| Formula | Space group | System | Method | Remark | Result |
|---|---|---|---|---|---|
| Zn2Cd2Se2TeS | P3m1 | using the Hg2Zn2Se2TeS cell parameters | DFT-r2SCAN | without LO-TO splitting | top optical phonon 303 cm-1 |
| InAlO3 | Cm | +0.8% biaxial strain in the (010) plane | DFT-PBEsol | - | energy relative to the unstrained cell 1.276 meV/atom; mean in-plane stress, positive in tension 2.627 GPa |
| Pt2SSe3 | P21/m | -1.5% uniaxial strain along [001], other dimensions held | PBE+D3(BJ) | - | mean distance to the nearest neighbour 2.453 Å; shortest distance from Pt to its first shell of neighbours 2.397 Å; longest distance from Pt to its first shell of neighbours 2.521 Å |
| yttrium oxychloride | - | two-dimensional structure | DFT-r2SCAN | - | ionization energy 7.6 eV |
| Rh2S3 | R-3c | - | DFT-PBE | - | lowest optical phonon at the zone centre (negative if imaginary) 157.2 cm⁻¹ |
| indium monosulfide | - | two-dimensional structure | DFT-PBEsol | - | calculated band gap 1.6 eV |
| PdPtGeSi | Pm | uniaxially strained by +0.8% along [100] | DFT-r2SCAN | - | volume 16 Å³/atom |
| Ni3GeSi2 | Pm | -2% uniaxial strain along [001] | SevenNet-0 (machine-learned potential) | - | volume 12 Å³/atom |